Computed values

compound; symmetry; system; method; remark; result
gas-phase dissociative electron attachment e⁻ + Ni(CO)(CNMe) → Ni(CO) + CNMe⁻ (as loosely held pieces); -; CNMe: methyl isocyanide; B2GP-PLYP-D3(BJ)//ωB97X-D3(BJ); not checked against measurements; thermochemical threshold Eth(0 K) 2.45 eV
borophosphosilicate glass with three B and two P to 14 Si (modelled as Si28B6P4O75); -; one HCl molecule, at one cell's lowest site, centred 2.67 Å from the nearest atom of the undisturbed glass, closest contact H to O 1.48 Å; PBE0-D3(BJ) on r2SCAN+rVV10 geometries; "not checked against measurements; the glass is a bond-switching model; for the intact gas, which may also react with the glass"; dissolution energy (referenced to the free gas, negative if favorable) -0.53 eV
Al-doped, O-deficient anatase TiO2 (4 Al_Ti + 2 V_O in 12 f.u.); -; minimum-energy configuration among those examined, no residual stress, sp. gr. C2/c; PBEsol; not checked against measurements; "lowest zone-centre optical mode frequency (34-atom cell, LO–TO splitting neglected) 101 cm⁻¹; ω_max(Γ) (optical modes, 34-atom cell, no LO-TO splitting) 959 cm⁻¹"
gaseous Al(SiMe3)Cl2; -; name: dichloro(trimethylsilyl)aluminium; binary-encounter-Bethe (BEB) theory on Hartree-Fock orbitals with an ωB97M-V threshold; not checked against measurements; "Maxwellian-averaged ionization rate coefficient at an electron temperature of 2 eV 4.3e-16 m³/s; Maxwellian-averaged ionization rate coefficient at an electron temperature of 3 eV 3.8e-15 m³/s; Maxwellian-averaged ionization rate coefficient at an electron temperature of 5 eV 2.6e-14 m³/s; Maxwellian-averaged ionization rate coefficient at an electron temperature of 10 eV 1.4e-13 m³/s"
OH-terminated amorphous SiO2 (4.1 OH nm⁻²); -; "C atom (in a molecule with no bond to the surface; bonded to 2 H, N and C) of intact adsorbed BuNH2, 0.69 nm⁻² coverage"; HSE06 ΔSCF on r2SCAN+rVV10 geometries; "not checked against measurements; one small patch, and a learned potential made the glass; the surface is metastable, as it has a lower form"; core-level C 1s binding-energy shift (relative to C bonded to 2 H, N and C in gaseous BuNH2) 0.11 eV
pair of neutral Cl and Ca atoms in vacuum; -; b = 0 trajectory on the lowest electronic state found, as a function of relative translational energy; scalar-relativistic CCSD(T); not checked against measurements; "classical turning point at 1 eV 1.791 Å; classical turning point at 3 eV 1.714 Å; classical turning point at 10 eV 1.539 Å; classical turning point at 30 eV 1.282 Å; classical turning point at 100 eV 0.964 Å; classical turning point at 300 eV 0.714 Å"
adsorbed SiH4 on Mo(110) with preadsorbed O at 10.7 atoms/nm²; -; slab area 1.12 × 10⁻¹⁴ cm² per cell; rev-vdW-DF2; "this method missed its lab check on clean surfaces; an adsorbed state may be short-lived; it may split as it lands; the layer has a lower arrangement that the search missed"; adsorbate binding energy (negative = attractive) -0.69 eV
second intermediate in the aqueous cleavage of the Ge-O bond of Ge(OH)3-OSiH3 (a cluster model of SiGe's oxide) by acid hydrolysis with H3O⁺; -; "3 further explicit waters, etchant at 1 mol/L, associative path; at this point: adduct"; B3LYP-D4/C-PCM; -; Ge-O bond distance (bond to the leaving group) 1.996 Å
orthorhombic B1 Ir1 Pd1; Fdd2, #43; at the r2SCAN equilibrium geometry, lattice constants ordered c < a < b; r2SCAN; -; Sharvin conductance per unit area through the (111) plane 0.464 ×10¹⁵ S/m²
β-Si3N4(0001) with 6.0 NH2 and 6.0 NH per nm²; -; "band of the antisymmetric C-H stretch of CH3 bonded to N (the highest in wavenumber of 3 such; one mode per cell) at the reacting site after the step N-H* + HfCp(NMe2)3 → N-Hf(C5H5)(NMe2)2* + HNMe2, 1.5 nm² cell"; PBEsol; "not checked against measurements; the product may have lower forms; rough, from few k-points"; IR intensity per cell summed over both in-plane directions 15 km/mol
amorphous Al2O3 with 7.2 OH per nm²; -; "reaction O-H* + MoO2Cl2 → O-MoO2Cl* + HCl at a full inhibitor layer of 1-octanethiol (bound by OctSH + OH* → C8H17S* + H2O; 4.5 per nm²), less one molecule per cell,, 1.11 nm² cell"; r2SCAN+rVV10; "one patch of a glass that a learned potential made; the slab has a lower form"; "Bader partial charge on the reacting H atom in the transition-state structure 0.62 e; Bader partial charge on the reacting Mo atom in the transition-state structure 2.65 e; Bader partial charge on the reacting Cl atom in the transition-state structure -0.71 e"
clean (100)-oriented TiN surface; -; "bis(ethylcyclopentadienyl)ruthenium adsorbed on a full inhibitor layer of hexafluoroacetylacetone (enol) (bound by Hhfac → C5HO2F6* + ½ H2; 2.8 per nm²), less one molecule per cell,, 1.78 nm² of surface per supercell"; rev-vdW-DF2//r2SCAN+rVV10; "not checked against measurements; its electronic state is in doubt"; energy change on adsorption of the intact molecule (negative if bound) -0.51 eV
4-layer MoS2 with AbA CaC AcA CaC stacking; -; stacking listed bottom to top, anions in uppercase; rev-vdW-DF2 with spin-orbit coupling; not checked against measurements; theoretical electronic band gap 0.97 eV
interstitial Ag in amorphous Ta50Si20N30; -; largest-void insertion with ionic relaxation, mean of the per-site values; r2SCAN; "not checked against measurements; a learned potential made the glass; the glass settled further at some sites"; solution energy relative to bulk Ag 1.24 eV
vapor-phase elimination of atomic H from OsH3 to give OsH2; -; -; r2SCAN-D4//ωB97X-D3(BJ); not checked against measurements; dissociation energy at 0 K 3.04 eV
a-InGaO (In:Ga = 3:1); -; In atom (bonded to 6 O at 2.11 to 2.50 Å), quenched, defect-free, sample ID 3; r2SCAN; "such values missed their lab check, which had only other elements; a learned potential made the glass"; "¹¹⁵In nuclear quadrupole coupling constant (C_Q) 225 MHz; electric-field-gradient (EFG) asymmetry η 0.42"
cubic silver; Fm-3m, #225; substitutional Cu (Cu_Ag); LAK + defect scattering theory; -; residual resistivity increase per at.% of defects, dilute limit 0.071 μΩ cm per at.%
the aqueous reaction H3PO4 + Sn(OH)3(OSi(OH)3) → Sn(OH)3(OP(O)(OH)2) + Si(OH)4; -; undissociated molecules at 1 mol/L in pure water, no explicit solvent; r2SCAN-D4/SMD//B3LYP-D4; checked against only a few measurements; reaction Gibbs energy ΔrG at 25 °C -10.5 kJ mol⁻¹
W(110) (clean surface); -; "tetrakis(ethylmethylamido)hafnium adsorbed on a full inhibitor layer of pyridine (bound by pyridine → C5H4N* + ½ H2; 4.7 per nm²), 1.48 nm² slab cell, gas phase at 10 Pa"; transition-state theory on optB88-vdW//r2SCAN+rVV10; "not checked against measurements; with estimated vibrations"; log10 θ_mol,eq (fractional, non-reactive) at 250 °C -8.4
CH3N(C)CH2CH2N(CH)CH3 adsorbed on NiAl(110) exposing both Al and Ni atoms; -; -; optB88-vdW//rev-vdW-DF2; the same calculation in rev-vdW-DF2 missed its lab check; energy of formation from CH4(g), NH3(g) and H2(g) 7.02 eV
Ta; Im-3m; W on Ta's site; r2SCAN; the same calculation in PBEsol missed its lab check; "defect relaxation volume -2.5 Å³; rate of change of formation energy with (110) in-plane biaxial tensile strain 30 meV/%; slope of defect formation energy vs. axial tensile strain, uniaxial stress in the [100] direction 8 meV/%"
amorphous phase of InGaZnO4 (3 K/ps quench); -; "Ga atom (bonded to 4 O; 3.47 Å from the defect) at an O vacancy holding one H (charge +1; as H on metal; the missing O was bonded to 3 In; nearest metals In at 1.9 Å, In at 2.2 Å, In at 2.3 Å, Ga at 2.9 Å and Ga at 3.5 Å)"; LAK on r2SCAN geometries; "such values missed their lab check; a learned potential made the glass"; ⁷¹Ga quadrupole coupling C_Q (eQV_zz/h) 11.0 MHz
the gas-phase dissociative ionization e⁻ + GaCl(NMe3) → Ga(NMe3) + Cl⁺ + 2 e⁻; -; -; B2GP-PLYP-D3(BJ)//ωB97X-D3(BJ); not checked against measurements; thermochemical threshold Eth(0 K) 17.70 eV
amorphous HfO2 surface with an OH density of 6.7 nm⁻²; -; "(cyclopentadienyl)trimethoxohafnium adsorbed on a full inhibitor layer of bis(dimethylamino)dimethylsilane (bound by SiMe2(NMe2)2 + H* → SiC4H12N* + C2H7N; 1.7 per nm²), 1.19 nm² slab cell, gas phase at 10 Pa"; transition-state theory on ωB97M-V//r2SCAN+rVV10; "not checked against measurements; one patch of a glass that a learned potential made; with estimated vibrations"; log10 θ_mol,eq (fractional, non-reactive) at 250 °C -6.2
cubic copper; Fm-3m, #225; interstitial nitrogen atom paired with a substitutional phosphorus atom on the copper site, 108-atom host supercell; r2SCAN; "not checked against measurements; only an order of magnitude, with no vibrational entropy"; "equilibrium log₁₀[c_pair/(c1 c2)] in dilute solution at 100 °C (c1 and c2 for unpaired atoms, all concentrations per host atom) 7.1; equilibrium log₁₀[c_pair/(c1 c2)] in dilute solution at 400 °C (c1 and c2 for unpaired atoms, all concentrations per host atom) 4.3"
the gas-phase dissociation SnH3(NEt2) → SnH2(NEt2) + H; -; -; PBE0-D3(BJ)//ωB97X-D3(BJ); not checked against measurements; dissociation energy at 0 K 2.85 eV
pair of neutral Co and W atoms in vacuum; -; lowest-lying state found, measured from the free-atom dissociation limit; scalar-relativistic LDA; not checked against measurements; "interaction potential at an internuclear distance of 0.7 Å 693.2 eV; interaction potential at an internuclear distance of 0.8 Å 382.2 eV; interaction potential at an internuclear distance of 0.9 Å 216.9 eV"
amorphous Ga-Zn oxide (Ga:Zn = 1:2); -; "Ga atom (with a share of the trapped electrons; neighbours O at 1.86, 1.89 and 1.97 Å; nearest metal Zn at 2.35 Å; 3.22 Å from the defect) at an O vacancy holding one H (charge -1; as H on metal; the missing O was bonded to 2 Ga and 1 Zn; nearest metals Zn at 1.6 Å, Ga at 1.8 Å, Zn at 3.0 Å, Ga at 3.2 Å and Zn at 3.3 Å)"; HSE06 ΔSCF on r2SCAN geometries; "not checked against measurements; a learned potential made the glass; metals trap two of the electrons, and in HSE06 such forms are almost never as stable as charge +1; without the cell's charged background, about 0.2 eV higher per unit of positive charge"; Ga 2p binding energy relative to the average for gallium in the defect-free film -0.55 eV
gas-phase reaction AlCl2(NEt2) → AlHCl2 + EtN=CHMe; -; -; transition-state theory on r2SCAN-D4//PBE0-D3(BJ); "not checked against measurements; the saddle lies below the separated products"; "log10 k∞ (s⁻¹) at 200 °C -0.9; log10 k∞ (s⁻¹) at 300 °C 1.6; log10 k∞ (s⁻¹) at 400 °C 3.4"
interstitial H in amorphous In-Zn oxide (In:Zn = 1:1); -; mean over samples, Fermi level at the conduction band minimum, against ½H2; HISS; "a learned potential made the glass; the activation energy is too high, to judge by measurements"; E_form,min + E_mig (long-range), charge +1 0.23 eV
Cu(cyclo[CCHCHCHCH]) adsorbed on Al-terminated θ-CuAl2(001); -; -; RPBE//rev-vdW-DF2; the same calculation in rev-vdW-DF2 missed its lab check; formation energy relative to Cu(s), CH4(g) and H2(g) 6.76 eV
the reaction IrF6* + Si* → IrF5* + SiF* on Ir(211); -; -; harmonic transition-state theory on r2SCAN+rVV10//rev-vdW-DF2; the same calculation in rev-vdW-DF2 missed its lab check on barriers; "log10 of the forward rate constant in s⁻¹ at 200 °C, per site at unit coverages 9.9; log10 of the forward rate constant in s⁻¹ at 300 °C, per site at unit coverages 10.4; log10 of the forward rate constant in s⁻¹ at 400 °C, per site at unit coverages 10.8; log10 of the reverse rate constant in s⁻¹ at 300 °C, per site at unit coverages -16.9"